1. initially bare Si(100), with buckled dimers (p(2×2)), then modified (added HCl: 5.1 per nm²), recoil ejection of Cl from the surface, kick along the outward normal to the Cl atom, which has 1 Cl-Si bond to the surface and is outermost, 1.18 nm² cell at 0 K: r²SCAN Cl–Si bond length to the surface before the recoil 2.06 angstrom, QTAIM charge of the kicked Cl atom prior to the kick -0.74 e
2. alpha-cristobalite SiO₂ (101) surface, single silanol coverage 4.9 /nm², reaction O-SiH(NMe2)2* + NH3 → O-SiH(NH2)(NMe2)* + HNMe2 (co-reactant's ligand exchange; following O-H* + SiH(NMe2)3 → O-SiH(NMe2)2* + HNMe2; the grafted Si is bonded to one O of the surface), 1.63 nm² cell: ωB97M-V//r²SCAN+rVV10 (remark: r2SCAN+rVV10 missed its lab check on barriers; a higher saddle may lie on the way; the saddle covers only a later part of the step; the saddle may be that of another motion) forward reaction barrier from the adsorbed state 0.65 eV, TS energy vs. separated reactants -0.01 eV, reverse activation barrier measured from the adsorbed final state 0.51 eV, overall activation energy, largest rise from any state to a later one, with desorption included 0.88 eV
3. P21/c ZrO₂ with 12.5% of the cations replaced by Tm, charge-balanced by O vacancies at 3.12% site concentration, stress-free, one quasi-random Zr28Tm4O62 cell: r²SCAN+rVV10 (remark: not checked against measurements) K_VRH 197 GPa, Hill shear modulus, GH 85 GPa
4. MoO(OH)Cl₂(ads) → MoOCl₂(ads) + OH(ads) on Mo(110): optB88-vdW//rev-vdW-DF2 (remark: the same calculation in rev-vdW-DF2 missed its lab check; the saddle has no imaginary mode on a rigid slab; further bonds break past the saddle) activation energy (Ea) relative to the adsorbed reactant state 0.46 eV